HSE06 gives TlGe3SbTe5 in Cm a calculated width of the largest electronic gap close to E_F of 0.693 eV and a calculated occupied-unoccupied gap of 0.693 eV.